Simulation summary

crystal; symmetry; case; theory; median mean free path of heat carriers [nm]; median group velocity of heat-carrying phonons [km s⁻¹]; median lifetime of the phonons responsible for heat conduction [ps]
ScWN3 (scandium tungsten nitride); P21/m; at 600 K; r2SCAN; 37; 3.1; 10
Ba3BPS7; Pnma; at 300 K; r2SCAN+rVV10; 14; 2.0; 6.5
CaSb2Te4; R-3m; at 300 K; r2SCAN+rVV10; 20; 1.4; 13
ordered Ga0.25Al0.75Sb; P-43m; at 600 K; r2SCAN+rVV10; 330; 2.5; 140